DFT results

compound; symmetry; case; method; remark; result
RuTi; Pm-3m; neutral Ti vacancy (V_Ti), chemical-potential range limited by precipitation of the pure elements or by vacancies forming spontaneously, without other compounds as competing phases; PBEsol on r²SCAN geometries; not checked against measurements; "E_f (Ru-rich) 2.15 eV; E_f (Ti-rich) 3.66 eV"
interstitial N2 in a-InGaZnO with In:Ga:Zn = 2:1:2; -; void-edge site that at charge 0 holds an end-on N2 molecule, distal N not bonded to a metal, proximal N 2.34 Å from Zn, Fermi energy at the conduction band bottom, N2 gas as reference; HSE06 (relaxed in HSE06); "a learned potential made the glass; not checked against measurements; without dispersion; one site in one model"; formation energy at charge 0 1.72 eV
CH3C(CH)NC(CH3)(O)NC(CH2)CH2 on the (111) surface of copper; -; -; r²SCAN+rVV10//rev-vdW-DF2; the same calculation in rev-vdW-DF2 missed its lab check; ΔE_f [CH4(g)/NH3(g)/H2O(g)/H2(g) reference] 11.00 eV
SiH3SiH2SiH2 adsorbed on C54-TiSi2(111) with Si termination; -; -; r²SCAN+rVV10//rev-vdW-DF2; the same calculation in rev-vdW-DF2 missed its lab check; formation energy relative to SiH4(g) and H2(g) -0.80 eV
AlH3F adsorbed on Al-terminated Al3Ti(110); -; -; rev-vdW-DF2; "this method missed its lab check; some starts fell apart, so it may be short-lived"; formation energy with Al(s), HF(g) and H2(g) as reference states -2.32 eV
CH3C(CH)C(CH2)(CH3)O on the (0001) surface of ruthenium; -; -; r²SCAN+rVV10//rev-vdW-DF2; the same calculation in rev-vdW-DF2 missed its lab check; ΔE_f (vs. CH4(g), H2O(g), H2(g)) 4.58 eV
NH2 on C/Mo(321) at an C precoverage of 9.0 atoms/nm²; -; slab area 1.11 × 10⁻¹⁴ cm² per cell; rev-vdW-DF2; "this method missed its lab check on clean surfaces; the surface itself rearranges; the layer rearranges into a higher form than its reference, and a lower one may exist; the search may have missed a lower arrangement of the layer; may include a further rebuilding of the surface"; "formation energy relative to NH3(g) and H2(g) -1.37 eV; change in adsorption energy relative to the clean surface (positive = weaker binding) 0.35 eV"
W(CH3)F5 on the (110) surface of tungsten; -; -; RPBE//rev-vdW-DF2; "the same calculation in rev-vdW-DF2 missed its lab check; some starts fell apart, so it may be short-lived"; energy of formation from W(s), CH4(g), HF(g) and H2(g) -1.38 eV
As on Ga's site near the interface of Al2O3 on As-terminated In0.5Ga0.5As(001); -; 2.2 Å into the In0.5Ga0.5As from interface 2, the lower As-terminated (001) face of In0.5Ga0.5As against Al2O3, at a site bonded to 4 As, Fermi level at the VBM of In0.5Ga0.5As, against grey As and α-Ga; HISS; "one site in one model; includes a wider rearrangement of the stack; a hybrid's energy for a metal is a doubtful reference; not checked against measurements"; formation energy of the defect with charge q = +2 0.79 eV
one added water molecule (whole or as two hydroxyls) in amorphous In-Zn oxide (In:Zn = 1:2); -; at a site beside a void where it rests at charge 0 as two hydroxyls, with O bonded to Zn at 1.99 Å, In at 2.18 Å, In at 2.36 Å, and O bonded to In at 2.20 Å, In at 2.21 Å, Zn at 2.46 Å, Fermi level at the conduction band minimum, against water vapour; hybrid DFT (HSE06); "a learned potential made the glass; not checked against measurements, and a related check on crystals missed; without dispersion; one site in one model"; formation energy at charge 0 -1.18 eV
Ta(HBr)(NH)Br adsorbed on N-terminated ε-TaN(10-11); -; -; rev-vdW-DF2; this method missed its lab check; energy of formation from Ta(s), HBr(g), NH3(g) and H2(g) -3.78 eV
surface ring cyclo[CH2CH2CHCHCH2CHCHCH] on Si-terminated PtSi(011) (in the setting with b < a < c); -; -; r²SCAN+rVV10//rev-vdW-DF2; "the same calculation in rev-vdW-DF2 missed its lab check; the surface itself rearranges"; formation energy relative to CH4(g) and H2(g) 7.11 eV